Computed values

With DFT-PBEsol, we obtain for TaNbO₅ (P2/m, #10) (biaxial ε∥ = -1%, (010) plane) a lattice parameter a of 6.132 angstrom, a lattice parameter b of 3.795 angstrom, a c-axis lattice parameter of 7.257 angstrom, a ρ of 6.958 g/cm^3, a nearest-neighbor distance averaged over all atoms of 1.944 angstrom and a shortest bond length from Ta to its first coordination sphere of 1.920 angstrom.

With DFT-PBEsol, we obtain for HfTa₂C₃ (P3̄m1, #164) (uniaxial [11̄00] strain of -0.5%) a V/N of 11.3 Å³ per atom.

With PBE+U, we obtain for TlMnHfF₇ (Cmcm, #63) a magnetic moment of 0.50 μB per atom.

Calculations on NbZr3O8 (Pmm2) with DFT (LDA) (remark: doubtful) yield an electronic density of states near the Fermi level (within about 0.4 eV) of 0.306 states/eV per atom.